Task: estimate the LAK + Landauer transport result for Ni substituting for Sc at the Σ5 (310)[001] symmetric tilt grain boundary in L12 Al3Sc (solute coverage 1.89 atoms/nm²) (remark: the same calculation in r2SCAN missed its lab check on pure metals' clean boundaries; may not be converged).
Answer: specific resistance added to the clean boundary's 0.42 fΩ m², specific resistance 2.23 fΩ m², mean electron reflection probability 56.3 % and Landauer conductance per area 0.2520 ×10¹⁵ S/m²

Task: estimate the PBEsol + Landauer transport result for Cu at the Σ3 (111)[1-10] symmetric tilt grain boundary in bcc W (interstitial, 2.87 solute atoms per nm²) (remark: the same calculation in r2SCAN missed its lab check on pure metals' clean boundaries; may not be converged).
Answer: specific resistance added to the clean boundary's -0.3 fΩ m², specific resistance 1.11 fΩ m², mean electron reflection probability 50.9 % and Landauer conductance per area 0.4569 ×10¹⁵ S/m²

Task: estimate the r²SCAN + Landauer transport result for fluorine at the Σ7 twist grain boundary on the (0001) plane of hcp ruthenium (substitutional (Ru replaced), solute loading 2.26 atoms per nm²) (remark: this method missed its lab check on pure metals' clean boundaries; the solute changed the boundary's structure; may not be converged).
Answer: specific resistance added to the clean boundary's 0.059 fΩ m², specific resistance 0.686 fΩ m², mean electron reflection probability 53.6 % and Landauer conductance per area 0.7817 ×10¹⁵ S/m²

Task: estimate the LDA + Landauer transport result for Ru solute at the Σ13(510)[001] symmetric tilt grain boundary of fcc Cu (substitutional (Cu replaced), solute loading 3.07 atoms per nm²) (remark: the same calculation in r2SCAN missed its lab check on pure metals' clean boundaries; what a magnetic solute adds depends strongly on the functional; the functionals differ on the solute's moment; may not be converged; its magnetic state is unsure).
Answer: specific resistance added to the clean boundary's 0.327 fΩ m², specific resistance 0.436 fΩ m², mean electron reflection probability 33.1 % and Landauer conductance per area 0.7587 ×10¹⁵ S/m²

Q: What does r²SCAN + Landauer transport give for Ni substituting for Si at the Σ5 (310)[001] symmetric tilt grain boundary of fluorite CoSi2 (solute coverage 1.12 atoms/nm²) (remark: this method missed its lab check on pure metals' clean boundaries; a lower structure may exist; may not be converged)?
A: The specific resistance added to the clean boundary's is -0.16 fΩ m², the specific resistance is 2.19 fΩ m², the mean electron reflection probability is 63.5 % and the Landauer conductance per area is 0.2902 ×10¹⁵ S/m².

Q: What does LAK + Landauer transport give for NiAl (CsCl-type) Σ7(321)[-111] STGB with Ru substituted for Al (solute coverage 3.26 atoms/nm²) (remark: the same calculation in r2SCAN missed its lab check on pure metals' clean boundaries; may not be converged)?
A: The specific resistance added to the clean boundary's is 0.354 fΩ m², the specific resistance is 1.14 fΩ m², the mean electron reflection probability is 54.4 % and the Landauer conductance per area is 0.4756 ×10¹⁵ S/m².

Task: estimate the LAK + Landauer transport result for magnesium at a Σ13 (510)[001] symmetrical tilt grain boundary in body-centered cubic molybdenum (substitutional (Mo replaced), solute loading 1.32 atoms per nm²) (remark: the same calculation in r2SCAN missed its lab check on pure metals' clean boundaries; may not be converged).
Answer: specific resistance added to the clean boundary's 0.236 fΩ m², specific resistance 0.861 fΩ m², mean electron reflection probability 50.7 % and Landauer conductance per area 0.5882 ×10¹⁵ S/m²

Task: estimate the r²SCAN + Landauer transport result for W at the Σ3(111)[1-10] symmetric tilt CTB of fcc Ir (substitutional (Ir replaced), solute loading 5.21 atoms per nm²) (remark: this method missed its lab check on pure metals' clean boundaries; may not be converged).
Answer: specific resistance added to the clean boundary's 0.318 fΩ m², specific resistance 0.416 fΩ m², mean electron reflection probability 44.1 % and Landauer conductance per area 1.059 ×10¹⁵ S/m²